crystal, symmetry, system, method, remark, voltage on addition of one Zn atom [V], ΔV_rel(Zn_i) [Å^3]
Hg2CdSe3, Cc, interstitial Zn, r2SCAN+rVV10, with one Hg atom pushed out of its site, -0.34, 13.9